{"compound": "Zr₂Lu₃YP₆", "space_group": "Amm2, No. 38", "system": "(010) in-plane biaxial strain of +1.5%", "method": "DFT (r2SCAN)", "lowest optical phonon at the zone centre (negative if imaginary) [cm⁻¹]": 79.79}
{"compound": "CuMoV₂", "space_group": "P4/mmm, No. 123", "method": "MACE-MPA-0 (machine-learned potential)", "lowest optical phonon at the zone centre (negative if imaginary) [cm⁻¹]": 136.6}
{"compound": "HfK₂H₆", "space_group": "P6̄2m, No. 189", "system": "(0001) in-plane biaxial strain of +1%", "method": "DFT (PBEsol)", "lowest optical phonon at the zone centre (negative if imaginary) [cm⁻¹]": 81.48, "mean electronic relative permittivity": 3.829, "long-wavelength refractive index (mean over directions)": 1.957, "birefringence (extraordinary less ordinary index)": 0.183}
{"compound": "CdV₂Cl₆", "space_group": "C2/m, No. 12", "method": "r²SCAN+D3(BJ)", "remark": "not the ground state", "lowest optical phonon at the zone centre (negative if imaginary) [cm⁻¹]": 50.35}